DFT results

| Compound | Space group | System | Functional | Remark | Result |
|---|---|---|---|---|---|
| SiH2Br2(ads) → SiH2Br(ads) + Br(ads) on the W(110) surface | - | - | RPBE//rev-vdW-DF2 | it probably has a faster way to split; further bonds break past the saddle | Ea from the adsorbed reactant 0.27 eV; ETS relative to the gas-phase reactant -1.56 eV |
| α-Al2O3 | R-3c | C migration by the vacancy mechanism, path: the lowest for long-range travel, on O's site, paired with a vacancy of O, charge -2 | hybrid DFT (HSE06) | a rival form or path lies close; not checked against measurements | lowest eigenvalue of the saddle-point elastic dipole tensor relative to the orientation-averaged ground state (positive for lattice expansion) 1.0 eV; intermediate principal value of the saddle-point elastic dipole tensor relative to the orientation-averaged ground state (positive = expansive) 7.3 eV; largest principal value of the saddle-point elastic dipole tensor relative to the orientationally averaged ground-state dipole tensor (positive for lattice expansion) 8.5 eV |
| aqueous conversion of [Hf(HO2)(OH)(H2O)5]²⁺ (distorted dodecahedral, singlet, ligand bound by 1 O and 1 OH, protonated at coordinated O) to [Hf(HO2)(OH)(H2O)4]²⁺ (pentagonal bipyramidal, singlet, ligand bound by 1 O and 1 OH, protonated at coordinated O) | - | balanced by liquid water; ligand, in any protonation state: peroxide | LC-ωPBE-D3(BJ)/SMD//B3LYP-D4 with no outer waters | not checked against measurements | standard-state Gibbs free energy change (25 °C) -3.0 kJ/mol |
| a rearranged form of bare monoclinic HfO2(001), after adsorbing 5.7 HF per nm² | - | 1.05 nm² cell | RPBE//r²SCAN+rVV10 | a rebuilt layer, which a real surface needn't reach | change in vacuum level on surface modification, aligned to the potential in the slab interior -0.32 eV |
| rock-salt LaSe | Fm-3m, No. 225 | - | r²SCAN + Boltzmann transport with electron-phonon scattering | this method missed its lab check on Hall coefficients for a constant mean free path; without dispersion, so weakly bound layers or chains may lie too far apart | initial slope dρ_H/dB of the ordinary Hall resistivity at 295 K (negative if electron-like) -3.30 ×10⁻¹⁰ m³/C; μ_Hall (T = 295 K, e-ph scattering only) 15 cm2/V·s |
| gaseous Ge(allyl)2 | - | name: bis(allyl)germanium | ωB97M-V//ωB97X-D3(BJ) | - | Ge(4p) character of the attached electron's orbital in the anion's rearranged structure 92 %; C(2p) character of the attached electron's orbital in the anion's rearranged structure 4 %; RMS radius of the excess-electron orbital in the rearranged anion 2.1 Å |
| InGaZnO4 | P2/m | P on O's site, Ga and Zn ordered in rows, charge 0, spin 1/2, on the O site with 2 Ga and 2 Zn at a mean 2.03 Å, about Cs symmetry, nucleus: Ga with 3 O at 1.84 to 1.90 Å and 1 P at 2.21 Å, 2.21 Å from the atom with the most spin, mean of 2 alike | DD-PBE0 on HSE06 geometries | this charge is never the stable one | ⁶⁹Ga quadrupole coupling constant 21.9 MHz; net spin within the atom's Voronoi cell 0.001 electrons |
| the reaction CNH* → CN* + H* on Si-terminated tetragonal WSi2(112) | - | - | harmonic transition-state theory on rev-vdW-DF2 | this method missed its lab check on barriers; the surface itself rearranges | log10 of the forward rate coefficient in s⁻¹ at 200 °C 4.0; log10 of the forward rate coefficient in s⁻¹ at 300 °C 5.9; log10 of the forward rate coefficient in s⁻¹ at 400 °C 7.2 |
| gas-phase dissociative ionization e⁻ + InH3(PMe3) → InH2(PMe3) + H⁺ + 2 e⁻ | - | - | B2GP-PLYP-D3(BJ)//ωB97X-D3(BJ) | not checked against measurements | reaction threshold energy from thermochemistry at 0 K 16.62 eV |
| HBr adsorbed on α-cristobalite SiO2(101) with 4.9 Si-CH3 per nm² | - | coverage 0.61 per nm², intact | r²SCAN+rVV10 | not checked against measurements | ΔE_ads (negative means binding) -0.30 eV |
| an isolated pair of neutral Ca and Sb atoms | - | lowest electronic state found, relative to the separate atoms | scalar-relativistic PBE0 | not checked against measurements | interaction potential at an internuclear distance of 0.6 Å 1026.0 eV; interaction potential at an internuclear distance of 0.7 Å 604.6 eV; interaction potential at an internuclear distance of 0.8 Å 378.6 eV; interaction potential at an internuclear distance of 0.9 Å 249.5 eV; interaction potential at an internuclear distance of 1 Å 170.1 eV; interaction potential at an internuclear distance of 1.1 Å 117.0 eV |
| the Al vacancy on Al-terminated fluorite PtAl2(111) | - | ideal cut, lowest-energy termination | RPBE | the same calculation in r2SCAN missed its lab check on pure metals' adatoms | Em 0.89 eV; E_f + Em, stoichiometric, 300 °C 1.74 eV |
| β-Si3N4(0001) slab terminated by 6.0 NH2 and 6.0 NH per square nanometer of surface | - | surface N atom (bonded to 2 H and Si, and to C of the adsorbate; donating an H bond to N; 0.1 Å above the adsorbate-free surface's top heavy atom) beside intact adsorbed CH2, coverage 0.67 per nm² | HSE06 ΔSCF on r²SCAN+rVV10 geometries | its lab check passed, but had no case like this; at best metastable, as a reacted form is lower | N 1s core-electron binding energy (CEBE) from the adsorbate-free substrate's vacuum level on a scale anchored to one measured line 404.09 eV; ΔEB(N 1s) relative to the substrate line 3.65 eV |
| amorphous In-Ga oxide (In:Ga = 2:1) | - | O atom (bonded to 4 In at 2.12 to 2.25 Å), defect-free, quenched sample 2 | HSE06 on r²SCAN geometries | such values missed their lab check; a learned potential made the glass; the sign means little, as η is near 1 | ¹⁷O quadrupole coupling C_Q (eQV_zz/h) -1.95 MHz |
| aqueous Si(OSiH3)(OH)2-OSiH3 + HF2⁻ reaction (Si–O cleavage, SiO2 cluster model) | - | 3 further explicit waters, etchant at 1 mol/L, associative path | PBE0-D3(BJ)/SMD//B3LYP-D4 | this method missed its lab check | ΔG‡ at 25 °C (maximum rise in G from the reactants or any prior minimum) 51.8 kJ/mol; log10 of the reaction rate per bond in 1/s from the Eyring equation at 25 °C with 1 M etchant 3.7 |
| Pd + Pt system (two neutral atoms in free space) | - | lowest electronic state found, spin-unrestricted | scalar-relativistic Hartree-Fock | unlike r2SCAN's | net number of unpaired electrons at 0.45 Å 2; net number of unpaired electrons at 0.7 Å 2; net number of unpaired electrons at 1.4 Å 4; net number of unpaired electrons at 1.6 Å 4 |
| a-BN (sp²) | - | one HF molecule, at one cell's lowest site, centred 2.47 Å from the nearest atom of the undisturbed glass, closest contact H to N 1.52 Å, at rest | r²SCAN+rVV10 | the glass is a bond-switching model; for the intact gas, which may also react with the glass | q_Bader(molecule) -0.10 e; molecular bond length 0.998 Å; largest single-atom displacement of the glass network 0.07 Å; strain energy stored in the glass 0.10 eV |
| gas-phase H2O⁺ formation via e⁻ + NiCl2(OH2) → NiCl2 + H2O⁺ + 2e⁻ | - | - | B2GP-PLYP-D3(BJ)//ωB97X-D3(BJ) | not checked against measurements | reaction threshold energy from thermochemistry at 0 K 13.28 eV |
| rutile modification of TiO2 | - | (100) film strained 50% of the way to the lattice of WO2, space group Pnnm, the ideal rutile cell's axes, single domain at 0 K and fixed strain | DFT-LDA | the same calculation in r2SCAN+rVV10 missed its lab check; undoped rutile TiO2 comes out much too soft | average static permittivity ⟨εs⟩ 187; static out-of-plane permittivity 130; static dielectric constant ε0 in the a direction 130; total (electronic + ionic) dielectric constant along b 214; c-axis static dielectric constant 216 |
| Heusler LiPd2Ge | Fm-3m | r2SCAN structure | HSE06 + Boltzmann transport with a constant mean free path | the same calculation in r2SCAN missed its lab check; the lattice has imaginary phonons at 295 K in one or more functionals | initial slope dρ_H/dB of the ordinary Hall resistivity at 295 K (negative if electron-like) 0.029 ×10⁻¹⁰ m³/C |
| bare monoclinic WO3(001) | - | ordered monolayer of the carboxylic acid C9H18O2 (R-COOH → RCOO* + H*, R = octyl, H* on a surface anion), 1.84 molecules per nm², 1 per cell | rev-vdW-DF2 | protons moved, so the layer isn't quite the equation's product | number of tail bonds in the gauche conformation 0 per cell; number of adsorbate–surface bonds averaged over the molecules 1 per molecule; d(O_mol–W_surf) 2.20 Å |
| C(CH2CH3)CH2CH2CH2CH2CH ring adsorbed on Mo(321) | - | - | detailed balance with unit sticking on optB88-vdW//rev-vdW-DF2 | the same calculation in rev-vdW-DF2 missed its lab check on binding energies | log10 of the desorption rate constant in s⁻¹ at 200 °C -1.9; log10 of the desorption rate constant in s⁻¹ at 300 °C 1.6; log10 of the desorption rate constant in s⁻¹ at 400 °C 4.1 |
| C | Fd-3m | interstitial Ge, in the lowest form on its migration path | DFT (PBEsol) | the same calculation in r2SCAN missed its lab check | relaxation volume ΔV_rel of the 0 charge state 21.0 Å3 |
| the gas-phase reaction Ga(OAc) → Ga + OAc | - | - | a collision-limit estimate on r²SCAN-D4//PBE0-D3(BJ) | not checked against measurements | upper bound on log10(k∞/s⁻¹) at 200 °C -30.9; upper bound on log10(k∞/s⁻¹) at 300 °C -22.6; upper bound on log10(k∞/s⁻¹) at 400 °C -16.8 |
| Pt5Al3 | Pbam, No. 55 | - | rev-vdW-DF2 | - | ΔHf(298 K), harmonic approximation -0.902 eV/atom |
| Mo(NH2)(CO)4* → Mo(NH2)(CO)3* + CO* on the Mo/N-terminated β-Mo2N(001) surface | - | - | RPBE//rev-vdW-DF2 | - | Ea from the adsorbed reactant 0.02 eV |
| stack of MoSe2, WSe2 and WSe2 (bottom to top) in AbA BcB AbA stacking | - | sites lettered from the bottom, anions in capitals, strained to a common lattice | r²SCAN+rVV10 | not checked against measurements | number of electrons transferred per unit area from layer 1 to layer 2 above it 0.32 ×10¹² cm⁻²; number of electrons transferred per unit area from layer 2 to layer 3 above it -1.34 ×10¹² cm⁻² |
| TiN(111)/o-Hf0.5Zr0.5O2/TiN(111) capacitor | - | model's 2 Zr atoms bonded to five O and three Ti in the orthorhombic Hf0.5Zr0.5O2 in a stack | PBEsol on r²SCAN geometries | atoms' shifts narrowly missed their lab check; one small model of the interface; the stack's own moments are left out; the shift's zero is unsure by a few tenths of an eV | mean initial-state Zr 3d binding-energy shift (relative to the mean line 3 to 5.5 Å from the metal in the orthorhombic Hf0.5Zr0.5O2) -0.56 eV; lowest initial-state Zr 3d binding-energy shift (relative to the mean line 3 to 5.5 Å from the metal in the orthorhombic Hf0.5Zr0.5O2) -0.59 eV; highest initial-state Zr 3d binding-energy shift (relative to the mean line 3 to 5.5 Å from the metal in the orthorhombic Hf0.5Zr0.5O2) -0.54 eV |
| reaction HCOOH* → HCO* + OH* on Ru(0001) precovered with 1.3 PhEt per nm² | - | 1.59 nm² cell, PhEt: ethylbenzene | rev-vdW-DF2 | this method missed its lab check on clean surfaces' barriers; an adsorbed state may be short-lived | Ea,rev (from separately adsorbed products) 0.84 eV |
| layered hexagonal Al0.75Sc0.25N alloyed with Lu (12.5% of the cation sublattice), flat layers imposed | - | stress-free, one quasi-random Al30Sc12Lu6N48 cell | DFT (PBEsol) | the same calculation in HSE06 missed its lab check | theoretical energy band gap (counting any defect levels) 1.46 eV |
| gas-phase reaction [Sc(NHMe)3]2 → 2 Sc(NHMe)3 | - | - | CCSD(T)//PBE0-D3(BJ) | not checked against measurements | 298 K dissociation enthalpy 273.7 kJ/mol |
| N2H4 adsorbed on the Rh(111) surface with 1.9 preadsorbed acetylacetonate ligands per nm² | - | 1.57 nm² cell, acac: acetylacetonate | rev-vdW-DF2 | this method missed its lab check on clean surfaces; the clean surface's cell may differ in width | adsorption energy difference from the bare surface (positive if weaker) -0.51 eV |